Calculated properties

* monoclinic hafnia, C–S defect pair (C_O–S_O), charge -1, spin 1/2, on the O site with 4 Hf at a mean 2.20 Å and the O site with 3 Hf at a mean 2.08 Å, about C1 symmetry, nucleus: O with 4 Hf at 2.12 to 2.31 Å, 2.76 Å from the atom with the most spin: HSE (remark: this charge is never the stable one) ¹⁷O hyperfine coupling (A_xx + A_yy + A_zz)/3 -4.90 MHz, anisotropic ¹⁷O hyperfine coupling constant b (A∥ = a + 2b) -1.94 MHz, C_Q(¹⁷O) -0.87 MHz, electric field gradient asymmetry parameter 0.88, site spin magnetisation (Voronoi-cell integration) 0.010 electrons, PAW-sphere s spin population of the atom 0.001 electrons
* a-InGaZnO (In:Ga:Zn = 1:4:1), In atom (bonded to 6 O; 3.50 Å from the defect) at an O vacancy (charge +2; the missing O was bonded to 1 In and 2 Ga; nearest metals Ga at 2.1 Å, In at 2.1 Å, Ga at 2.6 Å, Ga at 3.0 Å and In at 3.5 Å): HSE06 on r2SCAN geometries (remark: such values missed their lab check, which had only other elements; a learned potential made the glass) ¹¹⁵In quadrupolar coupling constant C_Q 182 MHz
* N on O's site near the interface of amorphous Al2O3 on amorphous In3GaZn2O8, 0.2 Å into the amorphous Al2O3 from interface 1, at a site bonded to 3 Al: HSE (remark: one site in one model; this method missed its lab check) isotropic 14N hyperfine splitting constant of the atom bearing the most spin density, in the +2 charge state 30.4 MHz
* amorphous Ga-Zn oxide (Ga:Zn = 1:2), O atom (neighbours Ga at 1.89 Å (which has 3 O), Zn at 1.91 Å (4 O), Zn at 2.01 Å (4 O); 3.41 Å from the defect) at an O vacancy holding one H (charge -1; as H on metal; the missing O was bonded to 1 Ga and 3 Zn; nearest metals Ga at 1.7 Å, Zn at 1.9 Å, Zn at 2.1 Å, Zn at 2.3 Å and Ga at 3.5 Å): r²SCAN (remark: not checked against measurements; a learned potential made the glass; metals trap two of the electrons, and in HSE06 such forms are almost never as stable as charge +1; without the cell's charged background, about 0.2 eV higher per unit of positive charge; with the core hole its sign may differ) initial-state O 1s core-level binding energy shift relative to the O average in the defect-free film -0.48 eV, ΔE_B(O 1s, initial state) with respect to the same site in the defect-free cell -0.58 eV
* initially clean Ag(111) after adsorption of 3.5 S atoms per nm², reaction S(g) → S(surface), 0.86 nm^2 surface supercell: RPBE//r2SCAN+rVV10 (remark: r2SCAN+rVV10 missed its lab check) average reaction energy from zero to this coverage -3.06 eV
* protonolysis reaction WCl6(g) + H2O2(g) → W(OOH)Cl5(g) + HCl(g): transition-state theory with Eckart tunneling on PBE0-D3(BJ)//ωB97X-D3(BJ) (ωB97X-V for some structures) (remark: the same calculation in ωB97M-V missed its lab check on rates) base-10 logarithm of the limiting high-pressure rate constant k_∞ in cm³ molecule⁻¹ s⁻¹ at 100 °C -25.0, base-10 logarithm of the limiting high-pressure rate constant k_∞ in cm³ molecule⁻¹ s⁻¹ at 200 °C -22.6, base-10 logarithm of the limiting high-pressure rate constant k_∞ in cm³ molecule⁻¹ s⁻¹ at 300 °C -20.9, base-10 logarithm of the limiting high-pressure rate constant k_∞ in cm³ molecule⁻¹ s⁻¹ at 400 °C -19.7
* fourth transition state in the aqueous cleavage of the Si-N bond of SiF3-N(SiH3)2 (a cluster model of silicon nitride) by water, 4 further explicit waters, in pure water, associative path; at this point: Si-N breaks: ωB97M-V/SMD//B3LYP-D4 Si–N(leaving group) Wiberg bond index 0.15, IAO charge on the central Si atom 2.07 e, q_IAO(leaving N) -1.16 e
* wurtzite-type AlN with zinc substituted on 16.7% and silicon on 16.7% of the cation sites, (0001) layer, -1% biaxial strain, one quasi-random Al32Zn8Si8N48 structure, lowest polarization-inversion path found with no constraint on the path, 48 formula units: HSE06 on r2SCAN+rVV10 geometries calculated band gap E_g (at the transition state) 3.83 eV